At the PBE0-D3(BJ) level, the gas-phase reaction AlH2(SiMe3) → AlH + SiHMe3 (remark: not checked against measurements) shows a one-step enthalpy of the transition state relative to the reactants at 298 K of 150.7 kJ/mol and a ΔS^‡ for one step at 298 K, 1 bar of -19 J/(mol K).
At the r2SCAN-D4//ωB97X-D3(BJ) level, the gas-phase reaction MoCl5 + Si(OH)(CH3)(OSiH3)2 → Mo(OSi(CH3)(OSiH3)2)Cl4 + HCl (second reactant: a molecular model of a silanol beside a methyl; surface modeled: a low-k organosilicate) (remark: not checked against measurements) shows an enthalpic barrier at 298 K from infinitely separated reactants along the doublet reaction path of -17.7 kJ/mol.
According to r2SCAN-D4//PBE0-D3(BJ), the gas-phase reaction PMe3 + HF → PMe2F + CH4 (remark: not checked against measurements; the barrier from the reactants' complex may be much higher) has a one-step enthalpic barrier at 298 K, measured from the isolated reactants of 222.7 kJ/mol.
According to PBE0-D3(BJ), the gas-phase reaction Ir(iPr-amd)(cod) + NH3 → Ir(NH2)(cod) + HiPr-amd (cod: 1,5-cyclooctadiene, iPr-amd: N,N'-diisopropylacetamidinato) (remark: not checked against measurements; the saddle lies below the separated products; the barrier from the reactants' complex may be much higher) has a one-step enthalpic barrier at 298 K, measured from the isolated reactants of 0.9 kJ/mol and an entropic term ΔS‡ of the one-step barrier at 298 K and 1 bar, measured from separated reactants of -165 J/(mol K).
According to PBE0-D3(BJ)//ωB97X-D3(BJ), the gas-phase reaction SiCl(CH3)3 + SiH3OH → Si(CH3)3(OSiH3) + HCl (second reactant: a molecular model of a lone silanol, in its smallest model; surface modeled: silica) (remark: not checked against measurements) has an enthalpy of activation at 298 K (singlet pathway, from separated reactants) of 101.1 kJ/mol.
At the ωB97M(2)//PBE0-D3(BJ) level, the gas-phase reaction Al(iPr-amd)(CH3)2 → Al(CH3CH(CH2)NC(CH3)NCH(CH3)CH3)(CH3) + CH4 (iPr-amd: N,N'-diisopropylacetamidinate) (remark: the same calculation in ωB97M-V missed its lab check on main-group barriers) shows an Eyring activation enthalpy at 298 K (single step) of 288.1 kJ/mol.
According to PBE0-D3(BJ), the gas-phase reaction Zn(NEt2)2 + H2O → Zn(NEt2)(OH) + HNEt2 (remark: not checked against measurements; the saddle lies below the separated products; the reactants first form a complex; the barrier from the reactants' complex may be much higher) has a one-step enthalpic barrier at 298 K, measured from the isolated reactants of -26.4 kJ/mol and an entropic term ΔS‡ of the one-step barrier at 298 K and 1 bar, measured from separated reactants of -150 J/(mol K).
At the optB88-vdW//PBE0-D3(BJ) level, the gas-phase reaction Ru(C2H5)Cp(CO)2 → RuHCp(CO)2 + C2H4 (remark: the same calculation in ωB97M-V missed its lab check on main-group barriers; a bond opens before this saddle, over an unknown barrier) shows an Eyring activation enthalpy at 298 K (single step) of 182.1 kJ/mol.
According to PBE0-D3(BJ), the gas-phase reaction Ti(NEt2)4 + HF → TiF(NEt2)3 + HNEt2 (remark: not checked against measurements; the reactants first form a complex; the barrier from the reactants' complex may be much higher) has a one-step enthalpic barrier at 298 K, measured from the isolated reactants of -44.4 kJ/mol and an entropic term ΔS‡ of the one-step barrier at 298 K and 1 bar, measured from separated reactants of -170 J/(mol K).
At the ωB97M(2)//PBE0-D3(BJ) level, the gas-phase reaction Be(OiPr)2 → BeH(OiPr) + Me2CO (remark: not checked against measurements; the saddle lies below the separated products) shows a one-step enthalpy of the transition state relative to the reactants at 298 K of 160.2 kJ/mol.
According to PBE0-D3(BJ)//ωB97X-D3(BJ), the gas-phase reaction MoO2Br2 + cyclo[NHSiH2NHSiH2] → MoO2(cyclo[NSiH2NHSiH2])Br + HBr (second reactant: a molecular model of a silazane ring of two Si; surface modeled: silicon nitride) (remark: not checked against measurements; a structure keeps a stray imaginary mode) has an enthalpy of activation at 298 K (singlet pathway, from separated reactants) of 37.3 kJ/mol.
At the r2SCAN-D4//PBE0-D3(BJ) level, the gas-phase reaction ZrH4 + H2O → ZrH3(OH) + H2 (remark: not checked against measurements; the reactants first form a complex; the barrier from the reactants' complex may be much higher) shows a one-step enthalpic barrier at 298 K, measured from the isolated reactants of -73.3 kJ/mol.
According to PW6B95-D3(BJ)//ωB97X-D3(BJ), the gas-phase oxidative addition IrCp(CO) + H2 → IrH2Cp(CO) (remark: the same calculation in ωB97M-V missed its lab check on activation energies; strong spin-orbit coupling is left out) has a ΔH‡(298 K) relative to separated reactants on the triplet surface of 52.5 kJ/mol.
According to r2SCAN-D4//PBE0-D3(BJ), the gas-phase reaction GaEt → GaH + C2H4 (remark: the same calculation in ωB97M-V missed its lab check; the saddle lies below the separated products) has a one-step enthalpy of the transition state relative to the reactants at 298 K of 74.3 kJ/mol.
At the PW6B95-D3(BJ)//ωB97X-D3(BJ) level, the exchange reaction MoO2F2(g) + SiH2Cl2(g) → MoO2ClF(g) + SiH2ClF(g) (remark: not checked against measurements) shows an enthalpy of activation at 298 K (singlet pathway, from separated reactants) of 41.5 kJ/mol.
According to PBE0-D3(BJ), the gas-phase reaction Al(CH3)BrCl → AlBr + CH3Cl (remark: the same calculation in ωB97M-V missed its lab check on main-group barriers) has an Eyring activation enthalpy at 298 K (single step) of 413.6 kJ/mol and an activation entropy ΔS‡ at 298 K, 1 bar, one step of 5 J/(mol K).
According to optB88-vdW//PBE0-D3(BJ), the gas-phase reaction Al(C2H5)2(EtCp) → Al(C2H5)2(CH3) + cyclo[C(CH2)CHCHCHCH] (remark: the same calculation in ωB97M-V missed its lab check on main-group barriers; a bond opens before this saddle, over an unknown barrier) has an Eyring activation enthalpy at 298 K (single step) of 154.5 kJ/mol.
According to PBE0-D3(BJ)//ωB97X-D3(BJ), the gas-phase reaction MoH2Cp2 + cyclo[OSiH2OSiH2OSiH2OSiH2] → MoH(OSiH2OSiH2OSiH2OSiH3)Cp2 (second reactant: a molecular model of a siloxane ring of four Si; surface modeled: silica) (remark: not checked against measurements; part of the path wasn't followed, so the barrier may be higher) has an enthalpy of activation at 298 K (singlet pathway, from separated reactants) of 184.6 kJ/mol.
At the PBE0-D3(BJ)//ωB97X-D3(BJ) level, the gas-phase reaction between WOF4 and N2H4 yielding the addition product W(NH2NH)(OH)F4 (remark: not checked against measurements) shows an enthalpy of activation at 298 K (singlet pathway, from separated reactants) of 29.6 kJ/mol.
According to RPBE//PBE0-D3(BJ), the gas-phase reaction Sc(Me-amd)Cp2 → Sc(CH3NC(CH2)NCH3)Cp + CpH (Me-amd: N,N'-dimethylacetamidinate) (remark: the same calculation in ωB97M-V missed its lab check on main-group barriers; the saddle lies below the separated products) has an Eyring activation enthalpy at 298 K (single step) of 202.1 kJ/mol.
At the RPBE//PBE0-D3(BJ) level, the gas-phase reaction Al(CH3)2F → Al(CH2)F + CH4 (remark: the same calculation in ωB97M-V missed its lab check on main-group barriers) shows an Eyring activation enthalpy at 298 K (single step) of 309.4 kJ/mol.
According to PBE0-D3(BJ)//ωB97X-D3(BJ), the gas-phase reaction Mo(CO)5 + Si(OH)(CH3)(OSiH3)2 → MoH(OSi(CH3)(OSiH3)2)(CO)5 (second reactant: a molecular model of a silanol beside a methyl; surface modeled: a low-k organosilicate) (remark: not checked against measurements) has an enthalpy of activation at 298 K (singlet pathway, from separated reactants) of 71.8 kJ/mol.
At the ωB97M-V//ωB97X-D3(BJ) level, the gas-phase ligand substitution of TaI5 with SiH3N(CH3)2, giving Ta(N(CH3)2)I4 and releasing SiH3I (remark: not checked against measurements) shows an enthalpy of activation at 298 K (singlet pathway, from separated reactants) of 30.2 kJ/mol.
According to PBE0-D3(BJ), the gas-phase reaction Te(OMe)2 + NH3 → Te(NH2)(OMe) + MeOH (remark: not checked against measurements; the barrier from the reactants' complex may be much higher) has a one-step enthalpic barrier at 298 K, measured from the isolated reactants of 59.5 kJ/mol and an entropic term ΔS‡ of the one-step barrier at 298 K and 1 bar, measured from separated reactants of -159 J/(mol K).
According to r2SCAN-D4//ωB97X-D3(BJ), the gas-phase reaction BBr3 + HCOOH → BBr2OCHO + HBr (remark: the same calculation in ωB97M-V missed its lab check on activation energies; the saddle lies below the separated products) has an enthalpy of activation at 298 K (singlet pathway, from separated reactants) of -25.3 kJ/mol.
At the PBE0-D3(BJ)//ωB97X-D3(BJ) level, the gas-phase reaction HfCl4 + cyclo[OSiH2OSiH2OSiH2OSiH2] → Hf(OSiH2OSiH2OSiH2OSiH2Cl)Cl3 (second reactant: a molecular model of a siloxane ring of four Si; surface modeled: silica) (remark: not checked against measurements; another of the model's groups binds in the highest saddle, which may lie too low) shows an enthalpy of activation at 298 K (singlet pathway, from separated reactants) of 26.3 kJ/mol.
At the r2SCAN-D4//PBE0-D3(BJ) level, the gas-phase reaction SiH3(SH) → SiH2 + H2S (remark: not checked against measurements; the saddle lies below the separated products) shows a one-step enthalpy of the transition state relative to the reactants at 298 K of 245.1 kJ/mol.
At the r2SCAN-D4//PBE0-D3(BJ) level, the gas-phase reaction Rh(Me-amd)3 + NH3 → Rh(NH2)(Me-amd)2 + HMe-amd (Me-amd: N,N'-dimethylacetamidinato) (remark: not checked against measurements; the saddle lies below the separated products; the reactants first form a complex; the barrier from the reactants' complex may be much higher) shows a one-step enthalpic barrier at 298 K, measured from the isolated reactants of -38.0 kJ/mol.
At the PBE0-D3(BJ) level, the gas-phase reaction AlMe3 + H2O → AlMe2(OH) + CH4 (remark: not checked against measurements; the reactants first form a complex; the barrier from the reactants' complex may be much higher) shows a one-step enthalpic barrier at 298 K, measured from the isolated reactants of -21.2 kJ/mol and an entropic term ΔS‡ of the one-step barrier at 298 K and 1 bar, measured from separated reactants of -150 J/(mol K).
At the ωB97M-V//PBE0-D3(BJ) level, the gas-phase reaction AlMe2(NiPr2) → AlMe2(NHiPr) + propene (remark: not checked against measurements) shows a one-step enthalpy of the transition state relative to the reactants at 298 K of 276.7 kJ/mol, a ΔG‡ (298 K, 1 bar), one step of 277 kJ/mol, a ΔG‡ (500 K, 1 bar), one step of 277 kJ/mol and a ΔG‡ (700 K, 1 bar), one step of 277 kJ/mol.
According to r2SCAN-D4//ωB97X-D3(BJ), the gas-phase abstraction MoH2Cp2 + OH → MoHCp2 + H2O (remark: the same calculation in ωB97M-V missed its lab check on activation energies) has an enthalpic barrier at 298 K from infinitely separated reactants along the doublet reaction path of -36.5 kJ/mol.
At the PBE0-D3(BJ) level, the gas-phase reaction SeBr2 + NH3 → SeBr(NH2) + HBr (remark: not checked against measurements; the saddle lies below the separated products; the barrier from the reactants' complex may be much higher) shows a one-step enthalpic barrier at 298 K, measured from the isolated reactants of 19.3 kJ/mol and an entropic term ΔS‡ of the one-step barrier at 298 K and 1 bar, measured from separated reactants of -151 J/(mol K).